{"compound": "LaMnSb2", "space_group": "P4/nmm", "method": "PBEsol", "formation energy [eV/atom]": -0.61}